Calculated properties

formula, system, theory, remark, result
monoclinic hafnia, "Mg hopping between interstitial positions, q=+2", RPA+ on r2SCAN's orbitals, this method missed its lab check, migration barrier in the (-1 0 2) plane 2.91 eV
3C-silicon carbide, "S hopping between interstitial positions, q=+2", RPA+ on r2SCAN's orbitals, this method missed its lab check, three-dimensional diffusion barrier 2.36 eV
θ-aluminum oxide, "Ni hopping between interstitial positions, q=+2, unpaired electrons: 2", RPA+ on HSE06's orbitals, this method missed its lab check, Em along [0 1 0] 0.59 eV